amorphous multicomponent oxide with In, Ga and Zn cations in a mole ratio of 5:1:6, Ga atom (neighbours O at 1.84, 1.85, 1.86 and 1.87 Å; nearest metal Zn at 2.96 Å; 4.48 Å from the defect) at an O vacancy holding two H (charge +1; as one H on metal and a hydroxyl; the missing O was bonded to 2 In and 1 Ga; nearest metals Ga at 1.9 Å, In at 2.4 Å, In at 2.5 Å, Zn at 3.2 Å and Zn at 3.7 Å) by LAK on r²SCAN geometries (remark: a learned potential made the glass; this form is never the stable one in HSE06) → spin-up minus spin-down s-electron count in the atomic PAW sphere 0.004 electrons, p contribution to the atom's net spin in its projector augmented-wave (PAW) sphere 0.004 electrons, d-projected spin population within the atomic PAW sphere 0.001 electrons
bixbyite In2O3, Ga-N pair (Ga_In–N_O), charge -1, on the In site with 6 O at 2.18 Å, atom: Ga with 1 N at 1.98 Å and 5 O at 2.09 to 2.11 Å, part of the defect by PBEsol ΔSCF on r²SCAN geometries (remark: such values missed their lab check, which had only other elements) → Ga 2p BE shift referenced to the gallium-on-indium defect with charge 0 -0.63 eV
B substituted at the Ta position in non-crystalline Ru50Ta50, unweighted average over sites by PBEsol on r²SCAN geometries (remark: the same calculation in r2SCAN missed its lab check; a learned potential made the glass; some hops differ from the host atom's; only 1 site gave a value; sites were chosen for an easy hop of the host's atom) → relative activation energy for vacancy hopping vs Ta (barrier difference less binding) -0.48 eV
zinc-blende AlAs (F-43m), Zn on Al's site, charge -1, no free-carrier scattering by PBEsol (partly with r²SCAN force constants) + T-matrix and Boltzmann transport (remark: the same calculation in r2SCAN missed its lab check on dopants that give free carriers; the defect's scattering is probably a little low) → number density of defects degrading the 300 K lattice thermal conductivity by 10% 1.1e+19 cm^-3, number density of defects degrading the 300 K lattice thermal conductivity by 50% 1.8e+20 cm^-3